First-principles data

tetragonal Tl2AlCrF6 [I4/mmm, tetragonal] by r²SCAN+U → ρ 6.50 g/cm3, decomposition energy (negative if stable) 142 meV/atom
orthorhombic Hf2NbO6Br [Cmcm, orthorhombic] by r²SCAN+rVV10 → ρ 6.72 g/cm3, decomposition energy (negative if stable) 106 meV/atom, atomisation energy per atom 7.03 eV/atom
tetragonal Ba3Bi2O6 [I4/mmm, tetragonal] by r²SCAN → ρ 7.23 g/cm3, decomposition energy (negative if stable) 42 meV/atom, atomisation energy per atom 4.70 eV/atom
Li3CrF6 [R-3] by r²SCAN+U → ρ 3.11 g/cm3, decomposition energy (negative if stable) 17 meV/atom
tetragonal EuMgIn3 [I-4m2, tetragonal] by PBE → ρ 6.23 g/cm3, decomposition energy (negative if stable) 35 meV/atom, atomisation energy per atom 2.38 eV/atom, total DOS at the Fermi energy 0.32 per eV per atom
ScFe6Al6 [Immm] by r²SCAN → ρ 5.04 g/cm3, atomisation energy per atom 4.46 eV/atom
Ra2TiReO6 [Cmm2] by r²SCAN+U → ρ 9.60 g/cm3
BaCu2Si2 [I4/mmm] by r²SCAN → ρ 5.65 g/cm3, decomposition energy (negative if stable) 94 meV/atom, atomisation energy per atom 4.09 eV/atom, total DOS at the Fermi energy 0.39 per eV per atom
cubic LiPtAs [P2_13, cubic] by r²SCAN → ρ 8.27 g/cm3, atomisation energy per atom 3.90 eV/atom, total DOS at the Fermi energy 0.28 per eV per atom
rhombohedral Ti2B2N [R-3m, rhombohedral], treated as non-magnetic by PBE → ρ 4.86 g/cm3, atomisation energy per atom 6.97 eV/atom, total DOS at the Fermi energy 0.21 per eV per atom
hexagonal CaCuSi [P-6m2, hexagonal] by r²SCAN → ρ 3.64 g/cm3, atomisation energy per atom 3.97 eV/atom, total DOS at the Fermi energy 0.46 per eV per atom
monoclinic RbICl [C2/m, monoclinic] by PBE → ρ 2.11 g/cm3, decomposition energy (negative if stable) 32 meV/atom, atomisation energy per atom 2.46 eV/atom
monoclinic MnO(SeO4) [C2/c, monoclinic] by r²SCAN+U → ρ 4.23 g/cm3, decomposition energy (negative if stable) 108 meV/atom
orthorhombic LiSrGaAs2 [Cmme, orthorhombic] by r²SCAN → ρ 4.69 g/cm3, atomisation energy per atom 3.27 eV/atom
ZnHfN2 [P63mc] by r²SCAN → ρ 9.36 g/cm3, decomposition energy (negative if stable) -66 meV/atom, atomisation energy per atom 5.52 eV/atom
cubic RbTlF2 [Fd-3m, cubic] by r²SCAN → ρ 6.20 g/cm3, decomposition energy (negative if stable) 29 meV/atom, atomisation energy per atom 3.49 eV/atom